Calculated properties

Within GGA-PBEsol, TiZrAg intermetallic in I4mm, No. 107 is found to have a resistivity at 300 K of 26 μΩ cm. Within SevenNet-l3i5 (machine-learned potential), Sn2PbGe3Te6 in P1, No. 1 is found to have a transverse speed of sound in a polycrystal of 1.318 km/s and an elastic Debye temperature of 139.9 K.